First-principles data

The reaction Ta(NMe2)5 → Ta(NMe2)4* + NMe2* (Ta(NMe2)5 = pentakis(dimethylamido)tantalum) at a full inhibitor layer of acetylacetone (enol) (bound by Hacac → C5H7O2* + ½ H2; 2.7 per nm²) on clean (111) facet of Cu (1.48 nm² slab cell, gas phase at 10 Pa) was studied in transition-state theory on r2SCAN+rVV10 (remark: not checked against measurements; an unconfirmed saddle; the inhibitors move aside, over an unknown barrier; with estimated vibrations), where its log10 of the forward prefactor in s⁻¹ at 250 °C, with the adsorbed state as the initial state equals 14.1 and its log10 of the first-order rate constant for reaction of the adsorbed species, in s⁻¹, at 250 °C equals -7.6.

Bi_B in free-standing monolayer h-BN was studied in rev-vdW-DF2, where its stable charge state at midgap Fermi level equals 0.00 e.

Within rev-vdW-DF2, Mo(111) with adsorbed SiH₃F (remark: this method missed its lab check; some starts fell apart, so it may be short-lived) is found to have an adsorption energy E_ads (negative = bound) of -1.48 eV and an E_form (ref. HF(g), SiH₄(g), H₂(g)) of -2.58 eV.

Within DFT-PBEsol, Hf-substituted perovskite SrTiO₃ (1 Hf on Ti sites per 4 formula units) ((110)-oriented film under -2% epitaxial strain, P1 symmetry, pseudocubic axes a ≤ b, monodomain at 0 K and fixed strain) (remark: the same calculation in r2SCAN+rVV10 missed its lab check; for one orientation of the dopants; the cell is polar, so this may be a frozen ferroelectric's response; omits the quantum motion that keeps real SrTiO3 non-polar) is found to have an average static dielectric constant of 144, a static relative permittivity along the film normal of 64.7, a static dielectric constant ε0 in the a direction of 86.4, a static dielectric tensor component εbb of 82.2 and a static relative permittivity along the c axis of 264.

A La-on-Hf substitution in baddeleyite-type hafnium(IV) oxide (charge 0, spin 1/2, about C1 symmetry, nucleus: La with 7 O at 2.24 to 2.44 Å, part of the defect, 2.36 Å from the atom with the most spin) was studied in DFT-HSE06 (remark: the isotropic part lacks core polarization), where its principal ¹³⁹La hyperfine coupling of smallest magnitude equals 88.1 MHz, its middle eigenvalue of the ¹³⁹La hyperfine interaction tensor (ordered by absolute value) equals 88.7 MHz and its lanthanum-139 principal hyperfine constant Azz (largest in magnitude) equals 211 MHz.

An Au interstitial defect in rutile tin(IV) oxide (μi = μi(pure element) for every species) was studied in rev-vdW-DF2 with HSE06 band edges (remark: a lower state may be missing; not checked against measurements), where its defect formation energy with EF halfway between the VBM and CBM equals 4.30 eV and its most stable charge state with the Fermi level at midgap equals 2 e.

Within ωB97M-V/SMD//B3LYP-D4, the first transition state in the aqueous cleavage of the Si-O bond of Si(OSi(OH)3)(OH)2-OSi(OH)3 (a cluster model of SiO2) by F⁻ (3 further explicit waters, etchant at 1 mol/L, associative path; at this point: Si-F forms) is found to have a Wiberg bond index of the Si–O bond to the leaving group of 0.69, an IAO partial charge of the central Si of 1.92 e, a q_IAO(leaving O) of -1.02 e and a WBI(Si–F, forming) of 0.26.

Tetrakis(ethylmethylamido)hafnium adsorbed on a-SiO₂ with a surface OH coverage of 4.1 per nm² (1.45 nm² slab cell, gas phase at 10 Pa) was studied in transition-state theory on r2SCAN+rVV10 (remark: not checked against measurements; one patch of a glass that a learned potential made; the slab has a lower form), where its lg θeq for molecular adsorption at 250 °C, with no reactions considered equals -4.9.

An O atom (bonded to 2 In and 1 Zn; 3.73 Å from the defect) at interstitial H (charge -1; as a hydroxyl; nearest metals Ga at 2.3 Å, Ga at 2.8 Å, In at 2.9 Å, Zn at 2.9 Å and In at 3.3 Å) in amorphous 2:2:1 indium-gallium-zinc oxide was studied in DFT-r2SCAN (remark: not checked against measurements; a learned potential made the glass; metals trap two of the electrons, and in HSE06 such forms are almost never as stable as charge +1; includes a lasting rearrangement of the glass; without the cell's charged background, about 0.2 eV higher per unit of positive charge; with the core hole its sign may differ), where its initial-state ΔBE(O 1s) vs. the O mean in the defect-free film equals -0.54 eV and its defect-induced initial-state shift in the O 1s binding energy of the same atom equals 0.12 eV.

Within DFT-HSE06, W-substitutional Zr in freestanding ML 2H-WS₂ (remark: the spin is unsure; may be a broken-symmetry spin state; such sites, shapes and spins missed their lab check) is found to have a total spin moment, charge state 0 of 0.0 Bohr magnetons.

isolated Mo_ad on Ta(110) (biaxial tension, ε = 1.5%) was studied in RPBE (remark: not checked against measurements), where its ΔE_hop, easy direction equals 0.661 eV.

polar orthorhombic (Pca21) Hf0.25Zr0.75O2 with Y on 12.5% of the cation sites and compensating vacancies on 3.12% of the O sites (stress-free, one quasi-random Zr21Hf7Y4O62 cell, single domain, axis 1 the long one and 3 along the polarization as counted from fluorite) was studied in DFT-PBEsol (remark: not checked against measurements; a more distorted form of the stress-free polar phase is lower), where its piezoelectric constant e33 equals -0.83 C/m², its piezoelectric constant e31 equals 0.12 C/m², its piezoelectric constant e32 equals -0.95 C/m², its piezoelectric constant e15 equals 0.20 C/m² and its piezoelectric constant e24 equals 0.79 C/m².

Within DFT-r2SCAN, a regular Al-O bond near the interface of amorphous Al2O3 on amorphous SiO2 (0.6 Å into the amorphous Al2O3 from interface 1, total charge 0, reaction: Al-O + H2O → Al-OH + H-O) (remark: one path at one site in one model; the bonds that change differ from those named; an end point may not be fully relaxed; more than one step, with one saddle converged; the path dips below its end; only H's modes are counted, with one too many at the saddle; not checked against measurements) is found to have a ZPE correction to Ea,fwd with ordinary hydrogen (protium) of -0.061 eV, a forward-barrier shift from zero-point motion with deuterium of -0.043 eV, a ΔZPE of the reverse barrier with hydrogen of -0.101 eV, a ΔE_ZPE,rev (D) of -0.071 eV, a reaction ZPE change, products minus reactants, with ¹H of 0.040 eV and a zero-point vibrational energy (ZPVE) correction to the energy of reaction, deuterium case of 0.028 eV.

the bond scission of adsorbed CCHCH₂CCCHCHC that gives CCHCHCCCH₂CC* and H* on iridium (211) was studied in r2SCAN+rVV10//rev-vdW-DF2 (remark: not checked against measurements), where its energy of reaction with all species adsorbed separately equals 0.20 eV.

polar orthorhombic (Pca21) Hf0.5Zr0.5O2 with Lu on 12.5% of the cation sites and compensating vacancies on 3.12% of the O sites (stress-free, one quasi-random Hf14Zr14Lu4O62 cell) was studied in r2SCAN+rVV10, where its effective coordination number of O equals 3.4 and its average bond distance of O to its bonded neighbors equals 2.142 angstrom.

A Hf atom (bonded to 7 O at 1.94 to 2.31 Å; 3.8 Å from the defect's centre; 1.4 Å into the orthorhombic Hf0.5Zr0.5O2 from the interface) at interstitial H (charge +1; 1.4 Å into the amorphous SiO2 from the interface) in a stack of orthorhombic-phase (100) Hf₀.₅Zr₀.₅O₂ on top of a-SiO₂ was studied in DFT-HSE06 (remark: one small model of the interface; the alloy is an ordered stand-in), where its ground-state intrinsic atomic orbital (IAO) charge on the hafnium atom equals 1.54 e.

H₂ adsorbed on Rh(111) with an O precoverage of 9.9 nm⁻² (1.01 nm² surface supercell) was studied in RPBE//rev-vdW-DF2 (remark: the same calculation in rev-vdW-DF2 missed its lab check on clean surfaces; the search may have missed a lower arrangement of the layer), where its adsorption energy E_ads (negative = bound) equals 0.02 eV.

A surface Ru atom (bonded to 6 Al and 4 Ru, and to O of the adsorbate; 0.1 Å above the adsorbate-free surface's top heavy atom) beside intact adsorbed WOCl4 on bare RuAl(110) (coverage 1.00 per nm²) was studied in RPBE ΔSCF on r2SCAN+rVV10 geometries (remark: its lab check passed, but had no case like this; at best metastable, as a reacted form is lower), where its Ru 3d5/2 CLS relative to the substrate component equals 0.02 eV.

Within optB88-vdW//rev-vdW-DF2, CdCl2-type nickelous chloride (R-3m, No. 166) (remark: not checked against measurements; open d shells are described poorly without a U) is found to have a formation energy from the elements of -0.86 eV per atom. Experiment gives it a formation enthalpy of -305.33 kJ/mol (298.15 K).

Si(GeH₃)₂F–GeH₃ + H2O (aqueous Si–Ge cleavage, SiGe cluster model) (associative pathway in pure water, 3 extra explicit H2O) was studied in PBE0-D3(BJ)/SMD//B3LYP-D4 (remark: this method missed its lab check; the change with temperature is unreliable; ωB97M-V's barriers for Ge and SiGe are far above those from measured etch rates), where its log10(k_Eyring/s⁻¹) per bond at 80 °C in pure water equals -0.8 and its log10(k_Eyring/s⁻¹) per bond at 160 °C in pure water equals 0.2.

A Ga atom (bonded to 5 O at 1.86 to 2.07 Å) in low-density a-InGaZnO₄ (ρ = 5.53 g/cm³) (defect-free quenched configuration #5) was studied in LAK on r2SCAN geometries (remark: such values missed their lab check; a learned potential made the glass), where its ⁷¹Ga QCC (C_Q) equals -19.3 MHz.

Within r2SCAN on rescaled PBEsol geometries, a freestanding 1.27 nm thick membrane with (100) surface orientation, made of CoAl (cobalt monoaluminide) (Pm-3m, No. 221) (atomic layers: 9, termination: Al on both faces) is found to have a maximum magnetic moment per atomic site of 0.74 Bohr magnetons, a minimum local magnetic moment (negative if antiparallel to the largest) of -0.01 Bohr magnetons and a Σμ_i over all atoms in the 9-atom cell of 1.91 Bohr magnetons.

Within ωB97M-V/SMD//B3LYP-D4, the aqueous cleavage of the Si-N bond of Si(NHSiH3)2F-NHSiH3 (a cluster model of silicon nitride) by H2O2 (keeping its O-O bond) (3 additional explicit water molecules, 1 M etchant, associative mechanism) (remark: this method missed its lab check; in ωB97M-V/SMD it lies below a neighboring minimum, so is no barrier from that side) is found to have a first transition-state free energy with respect to infinitely separated reactants (silicon–oxygen bond formation and hydrogen transfer, 25 °C) of 57.5 kJ mol⁻¹ and a Gibbs free energy of the second transition state (H transfer) relative to the separated reactants at 25 °C of 60.5 kJ mol⁻¹.

Within DFT-r2SCAN, a N interstitial defect in Au (gold) (Fm-3m, No. 225) (most stable configuration on the diffusion path) (remark: the same calculation in PBEsol missed its lab check) is found to have a principal value of the isotropic elastic dipole tensor, P (positive = expansive) of 12.8 eV.

oxygen vacancy (V_O) in amorphous indium gallium zinc oxide with In:Ga:Zn = 5:1:3 (simulation cell of 168 atoms, sample ID 5) was studied in DD-PBE0 + transition-state theory with r2SCAN prefactors (remark: a learned potential made the glass; not checked against measurements), where its activation energy Ea for diffusion of the defect with charge +2 between 100 and 400 °C equals 1.41 eV and its log D0 (base 10, D0 in cm²/s) from the Arrhenius relation D = D0 exp(-Ea/kT), q = +2, 100 to 400 °C equals -1.1.

CuInP₂S₆-structured CuInP₂S₆ in the monolayer limit (at +1% biaxial strain, in a form with the mobile ion in the middle plane, moved towards the other metal, on the polar form's lattice) was studied in DFT-PBEsol (remark: not checked against measurements), where its relative energy (polar phase taken as zero) equals 205.76 meV per 10-atom cell.

ZrO₂ in the polar orthorhombic Pca2_1 structure with Gd replacing 6.25% and Ti replacing 3.12% of the cations, charge-balanced by vacancies on 1.56% of the O sites (stress-free, single Zr₂₉Gd₂TiO₆₃ special quasirandom structure, collective polarization reversal through the nonpolar tetragonal intermediate) was studied in DFT-r2SCAN (remark: the same calculation in r2SCAN+rVV10 missed its lab check; real films switch at far lower fields), where its forward intrinsic coercive field (maximum-slope estimate from the switching path) equals 6.7 MV/cm and its intrinsic coercive field from the maximum slope of the switching path, backward equals 5.6 MV/cm.

P42/nmc-phase Hf₀.₅Zr₀.₅O₂ whose cation sites are 3.12% Ba and whose O sites are 1.56% vacant, the vacancies compensating the dopant (coherent with the (001) plane of the polar phase at 0% biaxial strain, in its own most stable orientation, one SQS supercell (Zr₁₆Hf₁₅BaO₆₃)) was studied in DFT-r2SCAN (remark: not checked against measurements; the tetragonal cell is distorted, and is tetragonal only on average), where its shortest edge length of the pseudo-cubic unit cell equals 5.054 angstrom, its intermediate pseudocubic lattice constant equals 5.139 angstrom and its longest pseudocubic lattice parameter equals 5.288 angstrom.

Within ωB97X-D3(BJ), gaseous SiH(OH)⁻ (doublet, anion of: hydrido(hydroxo)silicon) is found to have an energy of zero-point vibrations of 0.530 eV.

gaseous C2N2⁻ (doublet, anion of: cyanogen) was studied in ωB97X-D3(BJ), where its bond length between C and N equals 1.193 angstrom and its C–C interatomic distance equals 1.386 angstrom.

An Al atom (bonded to 3 O at 1.80 to 1.91 Å, 1 W at 2.65 Å and 1 Al at 2.81 Å; 2.4 Å into the amorphous Al2O3 from the electrode's outer plane) in a stack of amorphous Al₂O₃ layer contacted on both sides by W(110) was studied in LAK ΔSCF on r2SCAN geometries (remark: atoms' shifts narrowly missed their lab check; one small model of the interface; the stack has a lower, rebuilt form; the oxide's binding energies are probably too high), where its EB(Al 2p) relative to EF, calibrated to one measured peak equals 73.55 eV.

gaseous ZnCl was studied in ωB97X-D3(BJ), where its molecular dipole moment equals 2.84 D.